{"formula": "HfAu5Al4", "sg": "P4/mmm", "case": "on the lattice of HfIr5Al4", "xc": "HISS", "theoretical VBM–CBM gap [eV]": 0.00}
{"formula": "ordered Ga₀.₆Al₀.₄As₀.₂Sb₀.₈", "sg": "No. 44", "case": "+0.75% axial strain in the [010] direction", "xc": "HSE06 hybrid DFT", "theoretical VBM–CBM gap [eV]": 0.95}
{"formula": "MoCoRh₅Ga", "sg": "No. 47", "xc": "HSEsol", "theoretical VBM–CBM gap [eV]": 0.00}
{"formula": "VNICl₃", "sg": "No. 2", "xc": "HSE06+D3(BJ)", "theoretical VBM–CBM gap [eV]": 2.38}
{"formula": "ordered Hf₀.₅Zr₀.₅Mo₂", "sg": "No. 216", "case": "using the HfZrCo₄ cell parameters", "xc": "GGA-PBEsol", "theoretical VBM–CBM gap [eV]": 0.00}
{"formula": "Heusler YPd₂Sn", "case": "pressurized to 5 GPa", "expt.": "YPd2Sn (D0_3 (BiF3 type), Fm-3m) at ambient pressure: band gap 0 eV (a metal, no gap)", "xc": "HSEsol", "theoretical VBM–CBM gap [eV]": 0.00}
{"formula": "NiCuAl₂", "sg": "No. 156", "xc": "HSE06 hybrid DFT", "theoretical VBM–CBM gap [eV]": 0.00}
{"formula": "GaSb", "sg": "Cmc21", "expt.": "GaSb (sphalerite, F-43m): band gap 0.72 eV (at Γ)", "xc": "HSE06 hybrid DFT", "theoretical VBM–CBM gap [eV]": 0.69}
{"formula": "ordered CuAlSe₀.₅S₀.₅Te", "sg": "No. 5", "xc": "HSE06 hybrid DFT", "theoretical VBM–CBM gap [eV]": 1.87}
{"formula": "half-Heusler CdCuSb", "xc": "HSE06 hybrid DFT", "theoretical VBM–CBM gap [eV]": 0.00}
{"formula": "CdPbS₂", "sg": "No. 160", "case": "using the CdHgS₂ cell parameters", "xc": "HSE06 hybrid DFT", "theoretical VBM–CBM gap [eV]": 1.45}
{"formula": "Na₃InI₃Cl₃", "sg": "No. 1", "xc": "RS-DDH", "theoretical VBM–CBM gap [eV]": 3.71}